Computed values

Crystal, Space group, Case, Method, Remark, Result
bare Ru(0001), -, "reaction Ru(chd)(CO)3 → C9H7O3Ru* + H* (by C-H scission; Ru(chd)(CO)3 = tricarbonyl(1,3-cyclohexadiene)ruthenium) at a full inhibitor layer of 3-hexyne (bound by hexyne → C6H9* + ½ H2; 3.2 per nm²), 1.57 nm² cell, gas at 10 Pa", transition-state theory on optB88-vdW//r2SCAN+rVV10, "not checked against measurements; a product has no bond to the surface, and might desorb; an unconfirmed saddle; assumes that the H is carried off; the inhibitors move aside, over an unknown barrier; with estimated vibrations", "log10 of the net rate per site in s⁻¹, ignoring competing reactions (150 °C) -21.3; log10 of the net rate per site in s⁻¹, ignoring competing reactions (250 °C) -18.0; log10 of the net rate per site in s⁻¹, ignoring competing reactions (350 °C) -15.7"
"freestanding (100) film of orthorhombic TiO₂ (brookite, space group Pbca) with a thickness of 6 cation layers", -, "indices referred to a 9.2 × 5.4 × 5.1 Å cell, in-plane lattice parameters optimized, as-cut areas used, clean surfaces", r2SCAN+rVV10, not checked against measurements, mean bond length of O bound to 2 cations (at the surface) 1.83 Å; mean Bader charge of O bound to 2 cations (at the surface) -1.07 e; mean bond length of O bound to 3 cations (at the surface) 1.95 Å; mean Bader charge of O bound to 3 cations (at the surface) -1.17 e
CuAu-I ordered GaInAs₂, -, "Ga-site Pt (PtGa), μ_tot(q = +1) = 0 μB, μ_tot(q = 0) = 1 μB", DD-r2SCAN, the spin is unsure; such values missed their lab check, "relaxation energy (charge +1, from the geometry of charge 0) 0.07 eV; Huang Rhys factor (charge +1, from the geometry of charge 0) 4.5; effective phonon energy (charge +1, along the +1/0 configuration coordinate) 12 meV; relaxation energy (charge 0, from the geometry of charge +1) 0.07 eV; Huang Rhys factor (charge 0, from the geometry of charge +1) 4.9; effective phonon energy (charge 0, along the +1/0 configuration coordinate) 13 meV"
"reaction of H₂O₂ with SiH(OH)-Si in aqueous solution (Si-Si bond oxidation, (100)-like edge of a Si10 cage cluster capped with H)", -, multistep oxidation in 1 M etchant with 3 extra explicit solvent waters, ωB97M-V/SMD//B3LYP-D4, this method missed its lab check, gas-phase electronic part of the Gibbs energy barrier at 25 °C -21.4 kJ/mol; continuum solvation part of the Gibbs energy barrier at 25 °C 50.6 kJ/mol; zero-point part of the Gibbs energy barrier at 25 °C 0.5 kJ/mol; thermal enthalpy part of the Gibbs energy barrier at 25 °C 0.5 kJ/mol; entropic (-TΔS) part of the Gibbs energy barrier at 25 °C 54.4 kJ/mol
I atom loss from gaseous SnFI to form SnF, -, -, B2GP-PLYP-D3(BJ)//ωB97X-D3(BJ), not checked against measurements, bond dissociation energy at 0 K 2.85 eV
"BuPO3H2 adsorbed on Mo(110), with half a layer of O in threefold hollows (2×1)", -, "coverage 0.55 per nm², reacted: split into C4H10PO3 (on Mo) and H (on O), 1 O-H bond opened", r2SCAN+rVV10, not checked against measurements; other products may be lower, reactive adsorption energy from the gas (negative if exothermic) -2.72 eV
beta-trisilicon tetranitride, -, "N-site vacancy next to N-site O (VN–ON), charge +1, spin 1/2, on the N site with 3 Si at a mean 1.73 Å and the N site with 3 Si at a mean 1.74 Å, about Cs symmetry, nucleus: N with 3 Si at 1.75 to 1.77 Å, 3.89 Å from the atom with the most spin", DD-PBE0 on HSE06 geometries, this charge is never the stable one, isotropic ¹⁴N hyperfine coupling a 2.73 MHz; axial ¹⁴N hyperfine coupling b (A∥ = a + 2b) 0.30 MHz; quadrupole coupling eQVzz/h of ¹⁴N -2.55 MHz; net spin on the atom (in its Voronoi cell) 0.003 electrons
gaseous NbF2⁻, -, "triplet, anion of: niobium difluoride", ωB97X-D3(BJ), -, Hirshfeld charge on the Nb atom -0.26 e; Hirshfeld charge on each F atom -0.37 e; Hirshfeld spin population on the Nb atom 2.00; Hirshfeld spin population on each F atom 0.00
"otherwise H-covered Si(001)-2×1, with one Sb atom in the nearest like top site that isn't bonded to the site", -, "reaction Ge2H6(g) → GeH3* + GeH3* (dissociative adsorption) at the two atoms of one dimer (bare Si and bare Si), no H on Sb, 2.36 nm² cell", HSE06-D3(BJ)//r2SCAN+rVV10, not checked against measurements, adsorption energy before reaction (negative if bound) -0.74 eV; reaction energy (from the separated reactants to the product) -2.91 eV
InGaZnO₄ quenched into the amorphous state at 3 K ps⁻¹, -, "O atom (bonded to 3 Ga; 3.38 Å from the defect) at interstitial H (charge -1; as H on metal; nearest metals Ga at 1.6 Å, Zn at 2.0 Å, Zn at 2.4 Å, Ga at 3.1 Å and Zn at 3.1 Å)", DFT-r2SCAN, such values missed their lab check; a learned potential made the glass; usually not the lowest form at this charge, quadrupole coupling C_Q of ¹⁷O 5.50 MHz; field-gradient asymmetry η 0.67
"dehydrated amorphous SiO₂ with strained, exposed Si sites and 1.4 free OH/nm²", -, "Hf atom (bonded to 4 O, and to O of the surface) of intact adsorbed Hf(OMe)4, adsorbed at a surface density of 0.69 × 10¹⁴ per cm²", HSE06 ΔSCF on r2SCAN+rVV10 geometries, "its lab check passed, but had no case like this; one small patch, and a learned potential made the glass; the surface is metastable, as it has a lower form; its calibration, in a metal, may not carry over; at best metastable, as a reacted form is lower; less sure for a transition metal in a compound", "core-level Hf 4f7/2 binding energy (from the vacuum level of the adsorbate-free surface, calibrated to one measured line) 23.09 eV"
iridium, Fm3̄m, "compressed along the [110] axis, cell otherwise free to relax", DFT-r2SCAN, past the first instability in r2SCAN, "transverse strain (along [001], at 12% compressive strain) 5.4 %; transverse strain (along [001], at 14% compressive strain) 7.1 %; transverse strain (along [001], at 16% compressive strain) 9.8 %; transverse strain (along [001], at 17.4% compressive strain) 13.4 %; transverse strain (along [001], at 18% compressive strain) 15.2 %; transverse strain (along [001], at 18.5% compressive strain) 18.3 %"
gallium monoarsenide, F4̄3m, "Ga_As at the As core of the 90° Shockley partial dislocation, Burgers vector 1/6⟨112⟩, line along ⟨110⟩, glide plane (111), core structure: glide set, with the double-period reconstruction, one defect per 16.0 Å of line", HSE06 on r2SCAN geometries, "the same calculation in r2SCAN missed its lab check in Si; includes the potential of a charged line, which depends on the cell", "binding energy to the dislocation (positive if they attract, Fermi level 0.25 eV above the valence band) 1.68 eV; binding energy to the dislocation (positive if they attract, Fermi level 1.11 eV above the valence band) 1.97 eV"
intermediate 1 for Si-N scission in Si(NH₂)₂(OH)-NHSiH₃ (Si3N4 cluster model) by aqueous OH⁻, -, "3 further explicit waters, etchant at 1 mol/L, associative path; at this point: adduct", ωB97M-V/SMD//B3LYP-D4, -, Si-N Wiberg bond order (bond to the leaving group) 0.70; intrinsic atomic orbital charge on the central Si 1.74 e; intrinsic atomic orbital charge on the leaving N -1.18 e
gallium(III) antimonide, F4̄3m, "coherent twin boundary with (111) as the twin plane, rotation-type twin, biaxially compressed by 2% in the fault plane", DFT-r2SCAN, -, expansion normal to the fault 0.006 Å; step in an electron's potential energy across the fault (going towards the cation face) -0.013 eV
isolated N₂ molecule on a freestanding monolayer of hexagonal BN with a four-atom nanopore (one nitrogen atom and its three neighbors missing) whose 6 rim atoms are replaced by oxygen, -, -, r2SCAN+rVV10, -, zero-point correction to the energy relative to the free gas (at the transition state for passing through) 0.063 eV
the reaction CH* → C* + H* on Si-terminated tetragonal WSi2(112), -, -, r2SCAN+rVV10//rev-vdW-DF2, the same calculation in rev-vdW-DF2 missed its lab check; the surface itself rearranges, activation barrier from the adsorbed reactant 2.04 eV
(0001)-oriented 4H-SiC whose topmost Si atoms each carry one OH, -, "tetrakis(dimethylamido)hafnium adsorbed, simulation cell cross-section 0.98 nm²", r2SCAN+rVV10, on the hexagonally stacked one of this polytype's two terraces, shortest distance from the molecule's N to the surface's H 1.66 Å; elongation of the molecule's most stretched Hf-N bond on adsorption 4 %; net Bader charge of the adsorbed molecule 0.14 e
pristine IrO₂ (110) facet, -, surface Ir atom (bonded to 6 O; 1.2 Å below the surface's top heavy atom; one of 6 alike), r2SCAN ΔSCF on r2SCAN+rVV10 geometries, "its lab check passed, but had no case like this; the thin slab distorts", core-level Ir 4f7/2 binding-energy shift (relative to the substrate's own line) -0.14 eV; initial-state part of the Ir 4f7/2 shift (relative to the substrate's own line) 0.07 eV; final-state (screening) part of the Ir 4f7/2 shift (relative to the substrate's own line) -0.21 eV
elemental rhodium, Fm3̄m, "freestanding 2.2 nm (111) film, 10 monolayers, 300 K, transport along [101̄]", PBEsol + non-self-consistent spin-orbit coupling on rescaled r2SCAN geometries, not checked against measurements; functionals differ widely on its moments, ballistic conductance per width 53.4 G₀/nm; ballistic conductance per cross-sectional area 1.90 ×10¹⁵ S/m²; ratio to the bulk's ballistic conductance per area 0.831; ratio to the bulk's conductivity (at the same constant relaxation time) 0.656
gaseous In(acac)3⁻, -, "doublet, anion of: tris(acetylacetonato)indium", ωB97X-D3(BJ), -, Hirshfeld charge on the In atom 0.75 e; least positive Hirshfeld charge on one acetylacetonato ligand -0.97 e; most positive Hirshfeld charge on one acetylacetonato ligand -0.39 e; Hirshfeld spin population on the In atom 0.01; lowest Hirshfeld spin population on one acetylacetonato ligand 0.00; highest Hirshfeld spin population on one acetylacetonato ligand 0.98
monoclinic ZrO2, P21/c, "Fe on Zr's site, charge +1, spin 5/2, about C1 symmetry, nucleus: Zr with 7 O at 2.04 to 2.29 Å, 3.15 Å from the atom with the most spin", DFT-HSE06, -, net spin on the atom (in its Voronoi cell) 0.000 electrons; net s spin on the atom (in its PAW sphere) 0.002 electrons; net d spin on the atom (in its PAW sphere) -0.001 electrons
"CH₃NH_ad → CH₃N_ad + H_ad on δ-Ni₂Si (100) (Ni-terminated, axes b < a < c)", -, -, rev-vdW-DF2, -, N-H distance in the transition state (breaking bond) 1.49 Å; magnitude of the transition state's imaginary frequency (rigid slab) 988 cm-1; net Bader charge on the adsorbate in the transition state -0.85 e; zero-point correction to the forward barrier -0.18 eV
2H-phase MoS₂ (P63/mmc) with 2% Ta-for-Mo substitution (dopant concentration 3.7×10²⁰ cm⁻³), -, "periodically doped bulk layered solid, neutral dopants, cell held at the pristine r2SCAN+rVV10 size and shape, no spin-orbit interaction", LAK on r2SCAN+rVV10 geometries, the same calculation in HSE06 missed its lab check, computed change in the band gap on doping (between the host-like band edges) -0.027 eV